{"formula": "β-ZrF4(100) decorated with a single ZrF4 unit", "case": "reaction Zr(NMe2)3* + F* + Ga(NMe2)3(g) → Zr(NMe2)4* + GaF(NMe2)2(g) at the added Zr atom (originally bonded to 6 F), surface area of 1.54 nm² per cell", "xc": "RPBE//r2SCAN+rVV10", "remark": "not checked against measurements; a state may be metastable", "ΔE_uptake of the ligand [eV]": 1.15}
{"formula": "tetragonal rutile tin(IV) oxide", "case": "In replacing Sn next to N replacing O, charge +4, C1 symmetry, local vibrational mode: the highest of 4, mainly a stretch of O-N", "xc": "PBEsol at r2SCAN's lattice", "remark": "its lab check passed, but had no case like this", "harmonic vibrational wavenumber [1/cm]": 1250}
{"formula": "copper (Cu)", "sg": "Fm-3m", "case": "ordered substitutional alloy with W occupying 1/16 of the Cu sites, Cu15W (neutral, Im-3m), loaded in tension along [110] with the transverse and shear stresses relaxed", "xc": "PBEsol", "tensile stress (true) at 8.1% extension [GPa]": 4.75, "tensile stress (true) at 8.8% extension [GPa]": 4.44, "tensile stress (true) at 10% extension [GPa]": 3.52}
{"formula": "bare Pt(111) substrate", "case": "ordered monolayer of the carboxylic acid C9H18O2 (R-COOH → RCOO* + ½ H2, R = octyl), grafting density 3.75 molecules/nm², 1 per simulation cell", "xc": "rev-vdW-DF2", "N_gauche in the tails [per cell]": 0, "mean number of adsorbate–substrate bonds [per molecule]": 2, "average O–Pt bond length (molecule–surface) [Å]": 2.12}
{"formula": "substitutional C on an O site near the amorphous HfO2/amorphous In2O3 interface", "case": "distance from interface 1 into the amorphous In2O3: 6.4 Å", "xc": "r2SCAN", "remark": "one site in one model; one charge is only metastable; includes a wider rearrangement of the stack; an unsure charge correction; its depth differs with its charge; the same calculation in HSE06 missed its lab check", "+6/+5 trap level above the valence band edge of amorphous In2O3 [eV]": 4.65, "+6/+4 trap level above the valence band edge of amorphous In2O3 [eV]": 2.65}
{"formula": "amorphous phase of In-Ga-Zn-O with 10:1:1 cation stoichiometry", "case": "In atom (bonded to 5 O and 1 H; to 6 O without the defect; 2.30 Å from the defect) at an O vacancy holding one H (charge +1; as H on metal; the missing O was bonded to 3 In and 1 Ga; nearest metals Ga at 1.9 Å, In at 2.3 Å, In at 2.5 Å, In at 2.8 Å and In at 3.5 Å)", "xc": "r2SCAN", "remark": "not checked against measurements; a learned potential made the glass; without the cell's charged background, about 0.2 eV higher per unit of positive charge; with the core hole its sign may differ", "initial-state In 1s core-level binding energy shift relative to the In average in the defect-free film [eV]": 0.29, "initial-state In 1s core-level shift (CLS) from the same atom's binding energy in the pristine structure [eV]": 0.38}
{"formula": "rhombohedral barium metatitanate", "case": "Au replacing Ba", "xc": "HSE06", "remark": "a charge may not be stable; the carriers may be the host's own; a further charge may be stable", "highest stable charge state [e]": 3}
{"formula": "H abstraction from (CH3)3CNH2* forming CH3C(CH2)(CH3)NH2* and H* on Rh(111) functionalized with 1.9 acac per nm²", "case": "1.57 nm² cell, acac: acetylacetonate", "xc": "harmonic transition-state theory on optB88-vdW//rev-vdW-DF2", "remark": "the same calculation in rev-vdW-DF2 missed its lab check on clean surfaces' barriers; may be too fast, as any rise to the separated fragments isn't counted", "log10 of the forward rate coefficient in s⁻¹ at 200 °C": 5.6, "log10 of the forward rate coefficient in s⁻¹ at 300 °C": 6.8, "log10 of the forward rate coefficient in s⁻¹ at 400 °C": 7.7}
{"formula": "Zn adatom on the Mo(110) surface with an initial Zn areal density of 14.3 nm⁻²", "case": "in-plane cell area 1.75 nm²", "xc": "rev-vdW-DF2", "total net Bader charge summed over the adsorbate atoms [e]": 0.01, "ΔΦ_ads [eV]": -0.11, "highest harmonic vibrational frequency of the adsorbate [1/cm]": 106}
{"formula": "α-cristobalite SiO2(101) with 4.9 single Si-OH groups per nm²", "case": "etch step (*O)3SiF + HF(g) + HF(g) → (*O)2SiF2 + *OH + HF(g) (HF breaking the Si-O back bond, with a second HF as the proton's relay), surface area of 1.63 nm² per cell", "xc": "ωB97M-V//r2SCAN+rVV10 with a CCSD(T) cluster correction", "remark": "not checked against measurements; a better way to the gas may need less", "desorption energy of the product molecule [eV]": 0.34}
{"formula": "wurtzite-structure ZnO containing 25 at.% lithium and 25 at.% aluminum relative to total cations", "case": "fully relaxed, one Zn24Li12Al12O48 SQS, lowest unconstrained polarization switching pathway found for 48 f.u.", "xc": "r2SCAN+rVV10", "remark": "not checked against measurements", "ferroelectric switching energy barrier [meV per formula unit]": 37.5}
{"formula": "adsorbate-free Ru(0001)", "case": "surface Ru atom (bonded to H and 9 Ru; level with the adsorbate-free surface's top heavy atom) beside intact adsorbed Pt(MeCp)Me3, adsorbate coverage of 0.99 per nm²", "xc": "PBEsol ΔSCF on r2SCAN+rVV10 geometries", "remark": "its lab check passed, but had no case like this; partly dissociated, with a bond stretched by over 18%; at best metastable, as a reacted form is lower", "binding energy of the Ru 3d5/2 photoemission line (zero at the Fermi level, calibrated using one measured line) [eV]": 279.73, "Ru 3d5/2 BE shift from the substrate signal [eV]": -0.27}
{"formula": "ordered Hf0.5Zr0.5O2", "sg": "Pc", "case": "O vacancy next to an O vacancy, O sites coordinated by 2 Hf + 2 Zr (mean bond 2.19 Å) and by 2 Hf + 2 Zr (mean bond 2.19 Å), magnetic moment 1 μB for q = +1 and 0 μB for q = 0, q = +1 in its metastable geometry", "xc": "HSE06", "remark": "such barriers missed their lab check, and real ones can be far lower", "electron capture barrier Eb (classical, CCD, initial charge state q = +1) [eV]": 0.30, "non-radiative electron-capture barrier by Marcus theory, starting from charge state +1 [eV]": 0.30}
{"formula": "β-Si3N4(10-10) termination carrying 4.5 NH2 + 4.5 NH per nm²", "case": "surface N atom (bonded to 2 H and Si, and to Al of the adsorbate; donating 2 H bonds to N; 0.1 Å above the adsorbate-free surface's top heavy atom) beside intact adsorbed AlMe3, adsorbate coverage of 0.76 per nm²", "xc": "r2SCAN on r2SCAN+rVV10 geometries", "ground-state q_Bader(N) [e]": -1.80, "Bader charge on N in the core-hole state, including the charge of the hole [e]": -1.55}
{"formula": "rhodium aluminide (RhAl)", "sg": "Pm-3m", "case": "Os diffusion by exchange with a vacancy, on the Rh sublattice, in a pair with one Rh vacancy", "xc": "PBEsol on r2SCAN geometries", "remark": "not checked against measurements", "impurity–vacancy binding energy (positive if attractive) [eV]": -0.06}
{"formula": "gas-phase silylation Mo((CH3)3CN)2Cl2 + SiH4 → Mo((CH3)3CN)2(SiH3)Cl + HCl", "xc": "PBE0-D3(BJ)//ωB97X-D3(BJ)", "remark": "not checked against measurements", "activation enthalpy at 298 K relative to the separated reactants on the singlet surface [kJ/mol]": 112.1}